Simulation summary

initially bare 4H-SiC(11-20), after adsorbing 11.2 H per nm², reaction H(g) → H(surface), 1.07 nm² cell | RPBE//r²SCAN+rVV10 (remark: r2SCAN+rVV10 missed its lab check on metals) | avg. reaction energy, zero to current coverage -3.39 eV
Ge(111), with one Cl on each top Ge atom, after adsorbing 0.8 O per nm², reaction H2O(g) → O(surface) + H2(g), 1.25 nm² cell | HSE06//r²SCAN+rVV10 (remark: r2SCAN+rVV10 missed its lab check on metals; a rebuilt layer, which a real surface needn't reach) | avg. reaction energy, zero to current coverage 1.31 eV
hydroxylated monoclinic ZrO2(001), with 7.5 bridging OH per nm², after replacing 3.7 OH per nm² by Cl, reaction OH(surface) + 1/2 Cl2(g) → Cl(surface) + 1/2 O2(g) + 1/2 H2(g), 1.07 nm² cell | RPBE//r²SCAN+rVV10 (remark: not checked against measurements) | avg. reaction energy, zero to current coverage 1.40 eV
initially adsorbate-free β-Si3N4(0001) surface in a rearranged configuration, carrying adsorbed H at 5.3/nm², reaction H(g) → H(surface), 1.50 nm² surface cell | RPBE//r²SCAN+rVV10 (remark: not checked against measurements; a rebuilt layer, which a real surface needn't reach; its edge-sharing tetrahedra may be unusually reactive) | avg. reaction energy, zero to current coverage -3.41 eV
clean Au(111) surface after uptake of 6.9 Cl atoms/nm², reaction 1/2 Cl2(g) → Cl(surface), 0.87 nm² surface cell | rev-vdW-DF2//r²SCAN+rVV10 (remark: r2SCAN+rVV10 missed its lab check; a rebuilt layer, which a real surface needn't reach) | avg. reaction energy, zero to current coverage -0.99 eV | mean energy of reaction for raising the coverage from 4.6 per nm² to this value -0.91 eV
GaN(10-10) from a bare start, with 4.1 N per nm² substituted, each by 3 F, reaction N(surface) + 3 HF(g) → 3 F(surface) + NH3(g), 0.99 nm² surface cell | r²SCAN+rVV10 (remark: not checked against measurements) | avg. reaction energy, zero to current coverage -3.67 eV | mean energy of reaction for raising the coverage from 3.0 per nm² to this value -3.27 eV